First-principles data

Calculations on rhombohedral Ta9Os7Cu2Li14O48 [R3, No. 146] with r2SCAN+U yield a mass density of 7.90 g/cm^3 and an energy relative to competing phases of 37 meV per atom.
With DFT (r2SCAN), we obtain for triclinic TiZnBa3N4 [P-1, No. 2] (no spin) a volume of 20.6 Å³ per atom.
With r2SCAN+rVV10, we obtain for hexagonal MoSnN2 [P-6m2, No. 187] a volume of 12.0 Å³ per atom.
With DFT (r2SCAN), we obtain for V2RuRhAs2 [P-4m2] a mass density of 7.91 g/cm^3, an energy relative to competing phases of 67 meV per atom, a cohesion energy of 4.94 eV/atom and a density of states at the Fermi level of 0.48 per eV per atom.
With DFT (r2SCAN), we obtain for rhombohedral Zn2GeO3 [R3c, No. 161] a mass density of 4.29 g/cm^3, an energy relative to competing phases of 125 meV per atom and a cohesion energy of 4.00 eV/atom.
Calculations on the (112) facet of tetragonal Co5SiB2 [I4/mcm, No. 140] with DFT (r2SCAN) yield a work function φ of 4.42 eV.
Calculations on trigonal CuSi2 [P-3m1, No. 164] with DFT (r2SCAN) yield a volume of 16.5 Å³ per atom.
Calculations on orthorhombic Zr(CO3)2 (zirconium(IV) carbonate) [Pbcn, No. 60] with r2SCAN+rVV10 yield a formation energy of -2.15 eV/atom.